Simulation summary

Q: What does RPBE give for mercury substituting for gallium (HgGa) in GaCu2ScO4 in P-3m1 (site fraction 1/4) (remark: doubtful: it includes the strain energy of another functional's geometry)?
A: The substitution energy is 3.42 eV.

Task: estimate the GGA-PBEsol result for a (111)-oriented film of Sn2Pt (approximately 11 Å thick).
Answer: lattice constant a 4.566 Å, mean distance to the nearest neighbour 2.754 Å and height between the outermost atoms 9.301 Å

Q: What does GGA-PBEsol give for ordered Zn0.25Cd0.75As2 in C222 (remark: doubtful: the gap is so narrow that the bands may be inverted)?
A: The hole mass (harmonic mean over directions) is 0.177 m_e.

Task: estimate the GGA-PBEsol result for a (100)-oriented surface of NiZrSi2 in Pmn21 (film 7.7 angstroms in thickness).
Answer: work function 4.07 eV

Task: estimate the HSE06@PBE result for a neutral B interstitial in Na3BN2 in P21/c (24-atom cell).
Answer: theoretical widest gap near the Fermi level 1.415 eV, theoretical gap between filled and empty levels 1.390 eV, net spin moment of the cell 1 μB and largest spin moment on one atom 0.078 μB

Task: estimate the LDA result for the (001) surface of SnSiGe2 in C2/m (7.1 Å film, hydrogen-capped).
Answer: ionization energy 4.82 eV

Q: What does GGA-PBEsol give for boron substituting for carbon (BC) in otavite (CdCO3) (25% B substitution) (remark: doubtful)?
A: The net spin moment of the cell is 0.440 μB and the largest spin moment on one atom is 0.097 μB.

Q: What does GGA-PBE give for substitutional lead (PbGa) in Ga-I (biaxial ε∥ = +2.4% on (100), 3.12% Pb)?
A: The density of states within about 0.4 eV of the Fermi level is 0.272 states/eV per atom.

Task: estimate the GGA-PBE result for PdNi4 in R-3m.
Answer: volume 12.0 Å³ per atom

Q: What does GGA-PBEsol give for AuAl in Pnma?
A: The formation energy is -0.43 eV per atom.
In experiments on AuAl (phase not stated), the formation enthalpy is -18.5 kcal/mol, or -0.401 eV/atom (298 K).

Q: What does GGA-PBEsol give for silicon substituting for gallium (SiGa) in CuAu-type In0.5Ga0.5P (12.5% Si substitution)?
A: The lattice constant a is 3.998 Å, the lattice constant c is 5.665 Å, the mean distance from the doped site to its 4 nearest neighbours is 2.299 Å and the change in volume per atom is 0.180 %.

Task: estimate the rSCAN result for a neutral Ti-on-Sr antisite in cubic SrTiO3 in Pm-3m (40-atom cell).
Answer: largest spin moment on one atom 1.506 μB